Relaxed structures from a DFT study of these cases:
- tetrakis(dimethylamido)hafnium adsorbed on a full inhibitor layer of butylphosphonic acid (bound by BuPO3H2 → PC4H10O3* + H*; 2.8 per nm²) on wurtzite CoO(0001) with 5.7 bridging OH per nm² (a model of cobalt's native oxide)
- the reaction O-H* + Hf(NMe2)4 → O-Hf(NMe2)3* + HNMe2 (Hf(NMe2)4 = tetrakis(dimethylamido)hafnium) at a full inhibitor layer of butylphosphonic acid (bound by BuPO3H2 → PC4H10O3* + H*; 2.8 per nm²) on wurtzite CoO(0001) with 5.7 bridging OH per nm² (a model of cobalt's native oxide)
- the reaction [C4H9O3P]H* + Hf(NMe2)4 → [C4H9O3P]Hf(NMe2)3* + HNMe2 (Hf(NMe2)4 = tetrakis(dimethylamido)hafnium) at a full inhibitor layer of butylphosphonic acid (bound by BuPO3H2 → PC4H10O3* + H*; 2.8 per nm²) on wurtzite CoO(0001) with 5.7 bridging OH per nm² (a model of cobalt's native oxide)
- tetrakis(dimethylamido)hafnium adsorbed on a full inhibitor layer of butylphosphonic acid (bound by BuPO3H2 → PC4H10O3* + H*; 2.8 per nm²), less one molecule per cell, on wurtzite CoO(0001) with 5.7 bridging OH per nm² (a model of cobalt's native oxide)
- the reaction O-H* + Hf(NMe2)4 → O-Hf(NMe2)3* + HNMe2 (Hf(NMe2)4 = tetrakis(dimethylamido)hafnium) at a full inhibitor layer of butylphosphonic acid (bound by BuPO3H2 → PC4H10O3* + H*; 2.8 per nm²), less one molecule per cell, on wurtzite CoO(0001) with 5.7 bridging OH per nm² (a model of cobalt's native oxide)
- the reaction [C4H9O3P]* + Hf(NMe2)4 → NMe2* + [C4H9O3P]Hf(NMe2)3* (Hf(NMe2)4 = tetrakis(dimethylamido)hafnium) at a full inhibitor layer of butylphosphonic acid (bound by BuPO3H2 → PC4H10O3* + H*; 2.8 per nm²), less one molecule per cell, on wurtzite CoO(0001) with 5.7 bridging OH per nm² (a model of cobalt's native oxide)

They can include metastable forms and reference structures, such as a clean host or a free molecule. Learned potentials proposed many of the starting structures, and made any amorphous part.

A slab (C24Co48H84HfN4O68P4), relaxed in r2SCAN+rVV10 with the first 40 atoms held:
233
Lattice="12.7368 0 0 -6.3684 11.0304 0 0 0 32.5" pbc="T T F"
H 1.754 0.906 6.001
H 8.122 0.905 6.001
H 0.161 3.662 6
H 6.529 3.664 6.001
H -1.429 6.42 6.001
H 4.937 6.42 6.001
H -3.023 9.176 6.001
H 3.343 9.177 6.001
O 1.616 0.841 6.953
O 7.983 0.842 6.953
O 4.662 0.851 7.036
O 11.029 0.853 7.035
O 0.023 3.599 6.952
O 3.07 3.609 7.035
O 6.391 3.6 6.953
O 9.437 3.61 7.036
O -1.568 6.356 6.953
O 1.477 6.366 7.036
O 4.799 6.357 6.953
O 7.845 6.368 7.035
O -3.161 9.113 6.953
O -0.115 9.124 7.035
O 3.206 9.114 6.953
O 6.253 9.125 7.036
Co -0.131 1.685 7.573
Co 6.237 1.686 7.574
Co -1.722 4.443 7.574
Co 4.645 4.444 7.574
Co -3.314 7.199 7.574
Co 3.053 7.201 7.574
Co -4.906 9.958 7.574
Co 1.461 9.959 7.574
Co 3.227 1.888 7.74
Co 9.595 1.89 7.74
Co 1.635 4.645 7.739
Co 8.002 4.647 7.74
Co 0.044 7.403 7.741
Co 6.411 7.405 7.739
Co -1.549 10.16 7.74
Co 4.818 10.162 7.739
O -0.032 1.847 9.522
O 6.342 1.864 9.528
O -1.649 4.594 9.528
O 4.731 4.589 9.549
O -3.208 7.362 9.53
O 3.127 7.352 9.54
O -4.801 10.094 9.541
O 1.538 10.124 9.549
O 3.118 1.824 9.676
O 9.473 1.84 9.673
O 1.527 4.591 9.672
O 7.922 4.572 9.683
O -0.023 7.314 9.679
O 6.289 7.326 9.675
O -1.629 10.061 9.681
O 4.719 10.083 9.665
Co 1.504 0.889 10.236
Co 4.762 0.915 10.198
Co 11.109 0.933 10.21
Co 7.939 6.445 10.231
Co 3.099 9.169 10.241
Co 7.875 0.912 10.274
Co -0.09 3.676 10.263
Co 3.13 3.694 10.283
Co 6.301 3.672 10.266
Co 9.545 3.689 10.33
Co -1.648 6.409 10.259
Co 4.67 6.411 10.26
Co -3.249 9.161 10.279
Co -0.012 9.157 10.31
Co 6.341 9.193 10.256
Co 1.575 6.426 10.359
O 4.771 0.914 12.132
O 11.037 0.905 12.138
O 1.535 0.836 12.206
O -0.071 3.608 12.175
O 3.1 3.666 12.235
O 6.348 3.666 12.241
O -1.642 6.387 12.182
O 4.697 6.397 12.236
O 7.898 6.479 12.171
O 3.157 9.176 12.2
O 6.307 9.2 12.209
O 7.894 0.933 12.252
O 9.515 3.684 12.283
O 1.632 6.415 12.286
O -0.035 9.113 12.263
O -3.21 9.155 12.259
Co -0.063 1.799 12.74
Co 3.143 1.796 12.738
Co 4.714 4.552 12.821
Co 7.927 4.643 12.84
Co -3.19 7.296 12.844
Co 6.283 7.364 12.777
Co -1.617 10.114 12.816
Co 1.546 10.091 12.779
Co 4.714 10.123 12.843
Co 6.323 1.841 12.899
Co 9.508 1.86 12.888
Co 3.154 7.357 12.947
Co -4.806 10.059 12.881
Co -0.049 7.279 13.046
Co 1.51 4.543 13.053
Co -1.606 4.578 13.093
O -0.007 5.48 14.018
O 3.313 1.448 14.694
O -0.472 1.879 14.684
O 9.776 1.354 14.812
O 5.812 1.867 14.832
O 1.631 3.435 14.833
O 4.736 4.366 14.814
O 7.963 5.101 14.781
O -3.091 6.987 14.808
O 6.571 7.267 14.766
O 3.146 7.926 14.839
O 1.787 10.151 14.778
O -1.461 10.52 14.762
O 5.099 10.51 14.767
H 7.104 6.418 14.858
O -5.071 9.786 14.877
H 2.358 2.78 14.956
H 0.8 2.928 14.979
O -2.317 4.561 15.018
H -0.151 5.395 14.964
O -0.614 7.987 14.971
H 7.6 8.824 15.047
H -0.733 8.958 15.044
H 2.381 9.372 14.959
H 6.723 10.081 14.995
H 2.298 10.959 14.996
H 5.299 3.618 15.094
H -1.528 7.613 15.069
P 4.646 0.922 15.245
P 11.199 0.928 15.241
H 4.792 5.141 15.444
P 9.332 5.561 15.355
H 5.779 7.11 15.373
H 2.117 5.396 15.557
H 7.129 1.816 16.134
H 8.635 1.779 16.194
H 1.084 6.651 16.161
P 3.352 7.252 16.213
O 4.677 6.514 16.281
C 1.998 6.09 16.391
O 7.856 1.69 16.768
C 11.346 0.93 17.023
C 4.576 0.962 17.037
H -0.975 3.05 17.132
C 9.128 5.747 17.145
H 1.27 9.905 17.143
H 12.341 0.509 17.208
H 3.479 3.952 17.154
H -2.639 10.011 17.237
H 4.332 1.99 17.321
H 7.02 5.316 17.264
O 3.223 8.335 17.303
H 5.635 8.706 17.296
H -0.451 9.528 17.258
H 10.638 0.203 17.436
H 2.569 0.267 17.448
H 5.596 0.787 17.391
H 8.039 3.9 17.414
H -3.734 6.816 17.35
H 1.035 4.563 17.522
H -2.67 5.433 17.614
C 11.23 2.288 17.714
H 10.182 2.607 17.747
C 7.952 4.95 17.71
C 1.866 5.264 17.67
C -2.769 11.006 17.681
H 0.926 7.667 17.808
C 0.474 9.626 17.832
C 3.114 4.477 18.043
H 6.753 9.775 18.161
H 3.907 5.172 18.332
C 6.093 8.9 18.264
H 1.596 5.886 18.532
H 6.749 8.045 18.507
N 0.801 8.37 18.529
H 0.356 10.412 18.572
H 8.584 0.688 18.825
H 2.196 2.675 18.819
H -1.26 7.929 18.785
H 0.114 1.906 19.063
C -0.934 2.219 19.126
C 2.838 3.49 19.165
C 7.839 5.031 19.226
C -2.567 10.922 19.193
H -0.543 4.342 19.317
H 5.791 4.346 19.286
Hf 3.07 8.743 19.343
N 5.086 9.109 19.276
C -0.33 7.946 19.365
H -3.34 8.901 19.401
H -1.517 10.696 19.397
H 6.984 3.063 19.463
H 7.63 6.064 19.532
H 3.618 0.872 19.639
H 3.76 3.053 19.552
H 11.288 1.43 19.684
C 6.753 4.095 19.738
H 8.799 4.767 19.682
H -0.146 6.951 19.767
H -4.505 10.161 19.772
C 8.458 0.63 19.909
C -1.031 3.539 19.876
C -3.456 9.887 19.861
H -2.074 3.827 20.026
H 2.328 3.978 20.001
H 7.416 0.92 20.125
H 5.139 6.615 20.227
H -0.452 8.648 20.192
H 9.096 1.407 20.362
N 2.399 10.348 20.435
H 6.166 10.524 20.435
C 5.687 9.536 20.524
N 3.167 7.192 20.649
H 6.637 4.147 20.823
H 4.114 5.311 20.848
H -0.556 3.48 20.858
C 4.337 6.382 20.929
H 6.462 8.829 20.86
H -3.228 9.789 20.925
H 4.94 9.608 21.32
H 1.686 5.846 21.368
C 2.081 6.858 21.548
H 1.252 7.562 21.451
H 4.709 6.559 21.95
C 2.301 10.351 21.881
H 1.279 10.584 22.221
H 9.333 0.079 22.326
H 2.58 9.383 22.301
H 2.412 6.892 22.597

A slab (C22Co48H77HfN3O68P4), relaxed in r2SCAN+rVV10 with the first 40 atoms held:
223
Lattice="12.7368 0 0 -6.3684 11.0304 0 0 0 32.5" pbc="T T F"
H 1.754 0.906 6.001
H 8.122 0.905 6.001
H 0.161 3.662 6
H 6.529 3.664 6.001
H -1.429 6.42 6.001
H 4.937 6.42 6.001
H -3.023 9.176 6.001
H 3.343 9.177 6.001
O 1.616 0.841 6.953
O 7.983 0.842 6.953
O 4.662 0.851 7.036
O 11.029 0.853 7.035
O 0.023 3.599 6.952
O 3.07 3.609 7.035
O 6.391 3.6 6.953
O 9.437 3.61 7.036
O -1.568 6.356 6.953
O 1.477 6.366 7.036
O 4.799 6.357 6.953
O 7.845 6.368 7.035
O -3.161 9.113 6.953
O -0.115 9.124 7.035
O 3.206 9.114 6.953
O 6.253 9.125 7.036
Co -0.131 1.685 7.573
Co 6.237 1.686 7.574
Co -1.722 4.443 7.574
Co 4.645 4.444 7.574
Co -3.314 7.199 7.574
Co 3.053 7.201 7.574
Co -4.906 9.958 7.574
Co 1.461 9.959 7.574
Co 3.227 1.888 7.74
Co 9.595 1.89 7.74
Co 1.635 4.645 7.739
Co 8.002 4.647 7.74
Co 0.044 7.403 7.741
Co 6.411 7.405 7.739
Co -1.549 10.16 7.74
Co 4.818 10.162 7.739
O -0.024 1.845 9.525
O 6.35 1.864 9.526
O -1.642 4.591 9.529
O 4.718 4.59 9.55
O -3.21 7.355 9.527
O 3.119 7.355 9.542
O -4.801 10.099 9.541
O 1.544 10.125 9.546
O 3.113 1.829 9.673
O 9.485 1.834 9.673
O 1.528 4.587 9.675
O 7.922 4.572 9.681
O -0.03 7.308 9.677
O 6.28 7.321 9.674
O -1.624 10.064 9.681
O 4.717 10.077 9.665
Co 4.76 0.925 10.185
Co 11.121 0.927 10.211
Co 7.935 6.445 10.229
Co 6.343 9.189 10.247
Co 1.51 0.89 10.252
Co 7.884 0.912 10.272
Co -0.087 3.672 10.274
Co 3.125 3.69 10.302
Co 6.294 3.675 10.253
Co 9.548 3.686 10.321
Co -1.653 6.404 10.266
Co 4.659 6.41 10.263
Co -3.248 9.157 10.264
Co -0.004 9.152 10.298
Co 3.098 9.169 10.252
Co 1.568 6.423 10.36
O 4.762 0.937 12.116
O 11.075 0.899 12.14
O 1.56 0.836 12.222
O 7.911 0.945 12.248
O -0.073 3.607 12.191
O 6.327 3.686 12.224
O -1.656 6.39 12.189
O 4.671 6.411 12.241
O 7.888 6.482 12.168
O -3.203 9.137 12.242
O -0.01 9.112 12.247
O 3.152 9.19 12.215
O 6.321 9.198 12.201
O 3.089 3.659 12.256
O 9.51 3.679 12.271
O 1.616 6.416 12.288
Co -1.607 10.116 12.74
Co -0.037 1.801 12.761
Co 3.152 1.797 12.802
Co 4.698 4.565 12.826
Co 7.92 4.639 12.816
Co 6.271 7.364 12.77
Co 1.545 10.11 12.809
Co 4.729 10.114 12.842
Co 6.329 1.855 12.862
Co 9.54 1.854 12.876
Co -3.204 7.29 12.865
Co -4.789 10.05 12.868
Co 3.127 7.37 12.955
Co -1.617 4.582 13.092
Co 1.505 4.551 13.071
Co -0.062 7.284 13.051
O -0.021 5.484 14.027
O -0.365 1.797 14.727
O -1.403 10.535 14.655
O 9.865 1.333 14.782
O 3.358 1.455 14.77
O 5.844 1.894 14.795
O 4.706 4.37 14.823
O 7.906 5.07 14.757
O -3.178 6.979 14.84
O 6.495 7.223 14.763
O 1.725 10.206 14.816
O 5.141 10.448 14.772
O 1.662 3.472 14.868
H 7.015 6.365 14.857
O 3.036 7.927 14.857
O -0.674 8.001 14.94
O -5.015 9.743 14.867
H 2.409 2.846 15.007
H 0.852 2.932 15.018
O -2.365 4.56 14.988
H -0.163 5.432 14.976
H -0.785 8.974 15.017
H 2.283 9.413 15.024
H 6.766 9.983 14.993
H 5.282 3.63 15.101
H -1.577 7.624 15.076
H -5 8.786 15.054
H 2.255 10.995 15.051
P 4.719 0.906 15.225
P 11.265 0.872 15.243
P 9.267 5.534 15.351
H 5.695 7.092 15.352
H 4.729 5.127 15.468
H 1.867 5.506 15.683
H 7.204 1.949 15.987
H 8.719 1.934 16.063
P 3.25 7.278 16.234
O 4.568 6.53 16.321
H 0.972 6.834 16.401
C 1.858 6.202 16.526
O 7.932 1.883 16.63
H -2.43 9.822 16.919
C 4.823 0.766 17.008
C 11.33 0.859 17.035
H 3.224 3.957 17.125
H 7.637 4.012 17.112
C 9.06 5.626 17.149
H 5.889 0.594 17.198
H -0.699 2.892 17.22
H 12.239 0.303 17.297
O 3.199 8.418 17.303
H 10.482 0.255 17.38
H 6.911 5.582 17.414
H -3.639 6.68 17.44
H 4.581 1.735 17.455
H 10.34 2.689 17.612
C 7.777 4.952 17.648
H -2.798 5.141 17.587
H 6.138 7.899 17.615
C -2.369 10.66 17.622
C 11.327 2.225 17.721
H 0.875 4.792 17.768
C 1.789 5.396 17.821
H 7.335 9.193 17.827
H -3.399 10.99 17.792
C 2.974 4.466 18.063
H 8.275 0.035 18.22
H 3.852 5.062 18.328
C 6.702 8.467 18.362
H 1.667 6.063 18.681
H -0.71 9.863 18.708
H 1.896 2.749 18.822
H 7.374 7.765 18.877
H -2.555 8.168 18.875
C -1.74 10.172 18.924
H 6.55 2.88 18.986
C 2.686 3.433 19.143
C 7.797 4.632 19.136
C -1.046 2.094 19.197
Hf 3.816 8.867 19.165
C 8.361 0.312 19.273
H 8.756 1.338 19.296
H -0.05 1.644 19.269
H 5.655 4.365 19.316
N 5.806 9.123 19.297
H 3.571 2.838 19.381
H 8.699 4.05 19.356
C 6.574 3.821 19.543
H -0.368 4.132 19.501
C -2.493 9.016 19.562
H -1.665 11.009 19.629
H 7.345 0.347 19.691
H 11.009 1.379 19.671
H 7.87 5.549 19.734
H -3.513 9.305 19.82
C -1.06 3.416 19.949
H -2.054 3.868 19.939
H -5.554 10.614 19.89
N 2.832 10.416 20.007
H 2.351 3.908 20.07
C 6.512 9.856 20.322
N 3.49 7.381 20.506
H -2.002 8.671 20.474
H 6.57 3.588 20.61
H 5.44 6.611 20.602
H 1.456 7.902 20.697
H 4.168 5.423 20.931
H 7.129 9.187 20.94
H -0.768 3.282 20.993
H 1.799 6.187 20.975
H 5.812 10.376 20.981
C 4.465 6.471 21.072
C 2.187 7.206 21.12
C 2.881 10.726 21.421
H 9.681 0.691 21.604
H 1.874 10.721 21.864
H 3.484 9.991 21.961
H 4.582 6.632 22.155
H 2.228 7.386 22.205

A slab (C20Co48H73HfN4O65P3), relaxed in r2SCAN+rVV10 with the first 40 atoms held:
214
Lattice="12.7368 0 0 -6.3684 11.0304 0 0 0 30" pbc="T T F"
H 1.754 0.906 6
H 8.122 0.905 6.001
H 0.161 3.662 6
H 6.529 3.664 6.001
H -1.429 6.42 6.001
H 4.937 6.42 6
H -3.023 9.176 6.001
H 3.343 9.177 6.001
O 1.616 0.841 6.953
O 7.983 0.842 6.953
O 4.662 0.851 7.036
O 11.029 0.853 7.035
O 0.023 3.599 6.952
O 3.07 3.609 7.035
O 6.391 3.6 6.953
O 9.437 3.61 7.036
O -1.568 6.356 6.953
O 1.477 6.366 7.035
O 4.799 6.357 6.953
O 7.845 6.368 7.035
O -3.161 9.113 6.953
O -0.115 9.124 7.035
O 3.206 9.114 6.953
O 6.253 9.125 7.036
Co -0.131 1.685 7.573
Co 6.237 1.686 7.574
Co -1.722 4.443 7.574
Co 4.645 4.444 7.575
Co -3.314 7.199 7.574
Co 3.053 7.201 7.575
Co -4.906 9.958 7.574
Co 1.461 9.959 7.574
Co 3.227 1.888 7.74
Co 9.595 1.89 7.74
Co 1.635 4.645 7.739
Co 8.002 4.647 7.74
Co 0.044 7.403 7.741
Co 6.411 7.405 7.74
Co -1.549 10.16 7.74
Co 4.818 10.162 7.739
O 6.338 1.809 9.529
O -0.023 1.887 9.536
O 4.743 4.53 9.522
O -1.597 4.603 9.539
O -3.239 7.331 9.541
O 3.113 7.368 9.521
O -4.807 10.139 9.534
O 1.523 10.122 9.544
O 3.124 1.844 9.676
O 9.49 1.813 9.673
O 1.555 4.594 9.71
O 7.928 4.578 9.679
O -0.026 7.329 9.696
O 6.301 7.344 9.654
O -1.647 10.07 9.678
O 4.719 10.088 9.665
Co 4.68 6.387 10.134
Co 4.737 0.918 10.244
Co 11.14 0.934 10.227
Co 6.317 3.626 10.233
Co -3.272 9.155 10.24
Co 3.091 9.183 10.229
Co 1.513 0.928 10.265
Co 7.886 0.898 10.289
Co -0.06 3.683 10.331
Co 3.164 3.684 10.343
Co 9.562 3.679 10.259
Co -1.662 6.421 10.258
Co 7.902 6.441 10.286
Co -0.03 9.185 10.306
Co 6.35 9.202 10.25
Co 1.587 6.443 10.361
O 4.691 6.236 12.031
O 1.558 0.921 12.227
O 4.675 0.913 12.173
O 11.155 0.897 12.153
O 6.413 3.541 12.183
O 9.574 3.66 12.201
O -1.646 6.437 12.213
O 7.77 6.429 12.228
O -3.248 9.101 12.201
O 3.098 9.183 12.177
O 6.353 9.168 12.189
O 7.942 0.916 12.262
O -0.048 3.682 12.315
O 3.139 3.675 12.313
O 1.633 6.5 12.331
O -0.069 9.197 12.281
Co 9.576 1.83 12.844
Co 4.835 4.499 12.793
Co 7.961 4.566 12.782
Co -4.811 10.091 12.788
Co -1.694 10.097 12.826
Co 4.73 10.068 12.804
Co -0.026 1.835 12.911
Co 3.12 1.841 12.94
Co 6.304 1.753 12.884
Co -3.307 7.279 12.854
Co 6.169 7.325 12.856
Co -0.044 7.358 12.881
Co 3.288 7.366 12.869
Co 1.538 10.111 12.882
Co -1.637 4.626 12.983
Co 1.575 4.632 12.963
O 4.746 7.724 14.115
O 10.076 1.735 14.741
O 8.138 4.64 14.743
O 5.45 4.811 14.657
O -2.012 10.422 14.735
O -0.143 1.355 14.841
O 5.849 1.475 14.777
O -0.089 6.895 14.828
O -3.577 6.991 14.751
H 4.794 8.445 14.758
O 1.929 9.929 14.826
O -4.784 10.164 14.803
O 4.638 10.406 14.765
O 3.333 1.691 14.92
H 6.382 4.653 14.922
O 1.402 4.786 14.895
O -2.076 4.977 14.88
H 2.909 9.923 14.919
H 0.579 6.146 14.977
H -0.936 6.44 15.024
H -3.833 10.179 15.046
H -5.178 11.024 15.061
P 4.553 0.815 15.295
P 11.206 0.83 15.27
H 0.804 4.12 15.262
P 9.276 5.549 15.273
H 4.801 4.573 15.379
H 1.666 10.691 15.438
H 7.14 1.359 15.848
H 8.672 1.486 15.849
H 2.725 4.495 15.764
H 2.892 7.529 15.8
H 3.449 3.153 15.954
O 3.529 4.094 16.23
O 7.943 1.014 16.298
H 5.555 7.136 16.388
C 2.816 7.527 16.9
C 4.689 0.661 17.073
C 11.045 0.767 17.059
H 0.94 2.564 17.059
H 9.963 2.626 17.053
C 9.118 5.608 17.054
H 1.806 7.182 17.144
H 10.271 0.015 17.25
H 6.169 4.128 17.176
H 8.06 5.81 17.247
H 2.89 8.577 17.232
H -2.514 9.718 17.154
H 5.719 0.342 17.26
H 9.326 4.608 17.445
H -1.698 6.525 17.429
C 5.159 7.187 17.415
H -3.046 7.648 17.376
H 11.978 0.367 17.468
H 4.577 1.65 17.54
N 3.806 6.696 17.531
H -3.684 10.986 17.494
C 10.649 2.095 17.715
C -2.741 6.659 17.731
C -2.65 10.671 17.672
H -1.208 2.73 17.812
H -0.266 4.775 17.806
H 5.241 8.235 17.753
H 2.434 2.189 17.927
H 6.638 2.615 17.962
C 1.458 2.669 18.03
C 6.27 3.637 18.149
H 5.833 6.6 18.053
N 1.618 4.039 18.449
Hf 3.452 4.962 18.54
H 7.077 4.154 18.697
C 0.364 4.698 18.711
H 0.882 2.076 18.762
H 9.043 1.356 18.926
N 5.025 3.652 18.879
H -0.768 9.089 18.904
C 9.978 1.909 19.074
H 0.538 5.712 19.082
C -2.43 10.463 19.17
C -2.839 6.604 19.254
H -0.268 10.725 19.33
H 8.098 7.814 19.371
H 9.693 2.896 19.456
H -0.236 4.167 19.471
H 7.797 6.085 19.537
H -3.171 9.741 19.527
C -1.029 9.963 19.51
H -2.5 5.621 19.601
H 3.738 0.369 19.702
H -2.139 7.333 19.672
H 11.103 0.186 19.787
C 8.498 6.884 19.788
H 3.916 7.719 19.962
C 10.845 1.199 20.106
H 5.534 1.975 20.065
C 5.194 3.018 20.171
H -0.958 1.742 20.277
N 3.118 5.823 20.374
H -0.956 9.675 20.56
H 4.254 3.003 20.728
H 5.94 3.537 20.795
C 3.462 7.167 20.786
H 8.501 6.98 20.875
H 10.329 1.116 21.063
H 2.164 4.116 21.143
H 2.572 7.727 21.119
C 2.492 5.108 21.466
H 4.17 7.169 21.631
H 1.604 5.643 21.84
H 3.172 4.981 22.323

A slab (C20Co48H73HfN4O65P3), relaxed in r2SCAN+rVV10 with the first 40 atoms held:
214
Lattice="12.7368 0 0 -6.3684 11.0304 0 0 0 30" pbc="T T F"
H 1.754 0.906 6
H 8.122 0.905 6.001
H 0.161 3.662 6
H 6.529 3.664 6.001
H -1.429 6.42 6.001
H 4.937 6.42 6
H -3.023 9.176 6.001
H 3.343 9.177 6.001
O 1.616 0.841 6.953
O 7.983 0.842 6.953
O 4.662 0.851 7.036
O 11.029 0.853 7.035
O 0.023 3.599 6.952
O 3.07 3.609 7.035
O 6.391 3.6 6.953
O 9.437 3.61 7.036
O -1.568 6.356 6.953
O 1.477 6.366 7.035
O 4.799 6.357 6.953
O 7.845 6.368 7.035
O -3.161 9.113 6.953
O -0.115 9.124 7.035
O 3.206 9.114 6.953
O 6.253 9.125 7.036
Co -0.131 1.685 7.573
Co 6.237 1.686 7.574
Co -1.722 4.443 7.574
Co 4.645 4.444 7.575
Co -3.314 7.199 7.574
Co 3.053 7.201 7.575
Co -4.906 9.958 7.574
Co 1.461 9.959 7.574
Co 3.227 1.888 7.74
Co 9.595 1.89 7.74
Co 1.635 4.645 7.739
Co 8.002 4.647 7.74
Co 0.044 7.403 7.741
Co 6.411 7.405 7.74
Co -1.549 10.16 7.74
Co 4.818 10.162 7.739
O 6.347 1.832 9.535
O -0.017 1.855 9.525
O 4.74 4.517 9.532
O -1.6 4.586 9.526
O -3.251 7.33 9.542
O 3.14 7.36 9.524
O -4.803 10.124 9.537
O 1.535 10.132 9.543
O 9.493 1.806 9.665
O 3.12 1.866 9.681
O 1.569 4.606 9.703
O 7.907 4.588 9.686
O -0.017 7.347 9.692
O 6.303 7.324 9.661
O -1.67 10.08 9.675
O 4.716 10.082 9.669
Co 4.74 0.933 10.225
Co 11.135 0.931 10.229
Co 9.542 3.673 10.233
Co -1.659 6.417 10.203
Co 4.689 6.361 10.166
Co 3.088 9.174 10.24
Co 6.349 9.186 10.236
Co 1.526 0.914 10.261
Co 7.888 0.908 10.296
Co 6.308 3.637 10.291
Co -0.04 3.662 10.268
Co 7.903 6.441 10.324
Co 1.597 6.454 10.349
Co -3.273 9.144 10.265
Co -0.037 9.215 10.283
Co 3.163 3.7 10.384
O 4.714 6.189 12.068
O -1.61 6.387 12.145
O 1.58 0.884 12.221
O 4.681 0.942 12.153
O 11.139 0.914 12.155
O 0.007 3.604 12.229
O 9.529 3.639 12.169
O -3.244 9.062 12.231
O 3.077 9.154 12.192
O 6.331 9.15 12.179
O 7.955 0.943 12.265
O 6.388 3.582 12.251
O 1.635 6.536 12.316
O 7.816 6.47 12.284
O -0.097 9.263 12.251
O 3.112 3.742 12.359
Co 4.71 10.075 12.738
Co -1.592 4.547 12.816
Co 7.965 4.595 12.804
Co -0.056 7.4 12.777
Co -4.819 10.054 12.788
Co -1.723 10.138 12.835
Co -0.005 1.794 12.907
Co 6.307 1.765 12.896
Co 9.579 1.842 12.903
Co 3.113 1.875 12.889
Co -3.219 7.239 12.892
Co 3.313 7.337 12.888
Co 6.167 7.319 12.86
Co 1.522 10.135 12.87
Co 4.808 4.506 12.973
Co 1.513 4.68 12.953
O 4.76 7.593 14.18
O -1.916 4.564 14.733
O 4.625 10.325 14.694
O -2.217 10.525 14.708
O -0.155 1.275 14.822
O 5.928 1.293 14.768
O 10.061 1.647 14.812
O 3.456 1.925 14.835
O 5.544 4.451 14.834
O 8.273 4.705 14.756
O 0.89 4.956 14.772
O -3.041 6.819 14.806
O -0.288 7.279 14.755
H 4.792 8.359 14.77
O 1.912 10.018 14.814
O -4.841 10.143 14.799
H 6.521 4.486 14.919
H 0.16 6.391 14.941
H -1.243 7.158 14.949
H 2.892 9.975 14.898
H 0.138 4.393 15.009
H -3.879 10.259 15.005
H -5.307 10.982 15.021
P 11.206 0.726 15.263
P 4.523 0.894 15.264
P 9.598 5.334 15.25
H 1.661 10.753 15.448
H 2.086 4.688 15.664
H 5.209 4.765 15.724
H 2.571 6.812 15.82
H 8.697 1.53 15.945
H 3.161 3.55 15.852
H 7.165 1.378 15.963
O 2.958 4.462 16.139
H 6.8 6.412 16.268
O 7.974 1.089 16.433
H 3.103 8.365 16.472
H -1.696 9.003 16.532
C 2.418 7.514 16.643
H 1.4 7.919 16.564
H 5.386 7.227 16.946
C 11.164 0.474 17.039
C 9.652 5.288 17.037
C 4.514 0.83 17.051
H 7.123 3.841 17.079
H -1.31 6.539 17.167
C 6.157 6.481 17.158
H 4.019 10.748 17.203
H 3.461 0.846 17.344
H 5.748 11.02 17.288
H 4.914 1.792 17.383
H 9.35 4.285 17.35
H -1.011 4.827 17.385
H 8.888 5.978 17.404
H -3.865 9.893 17.438
H -0.079 10.661 17.379
H 1.063 3.423 17.479
N 5.538 5.209 17.503
C -1.716 5.631 17.625
C -1.76 9.326 17.573
H 9.919 2.076 17.749
C -1.112 10.702 17.73
H 1.527 1.752 17.826
H -1.099 2.456 17.776
C 6.507 4.207 17.913
N 2.676 6.915 17.932
C 10.909 1.662 17.958
H 6.782 6.866 17.979
H -3.599 8.244 17.959
C -3.209 9.26 18.041
H -1.161 8.618 18.156
C 1.463 2.77 18.259
H 5.999 3.339 18.346
Hf 3.603 5.095 18.265
N 2.731 3.248 18.75
H 7.191 4.595 18.682
H 3.261 8.747 18.818
H -1.057 10.946 18.797
C 2.516 7.941 18.944
H 1.527 8.426 18.874
H 0.714 2.709 19.066
C -1.786 5.822 19.136
H -3.307 9.577 19.083
H 0.188 6.697 19.329
C 10.964 1.211 19.416
H -2.353 6.733 19.354
H 3.32 1.352 19.49
H 10.249 0.392 19.55
H 11.955 0.789 19.621
H -2.357 4.998 19.574
H 0.145 4.967 19.617
C 3.189 2.394 19.825
C -0.408 5.898 19.774
H 5.985 6.326 19.886
H 2.628 7.534 19.948
H 4.144 2.744 20.222
H 9.674 2.753 20.222
N 4.101 5.462 20.227
H -1.339 3.126 20.333
C 10.662 2.322 20.407
H 2.472 2.36 20.662
C 5.281 6.148 20.7
H -0.467 6.076 20.849
H 2.277 4.738 20.979
H 5.034 7.124 21.148
C 3.186 5.235 21.325
H 10.677 1.954 21.434
H 5.805 5.568 21.477
H 2.888 6.181 21.806
H 3.636 4.609 22.112
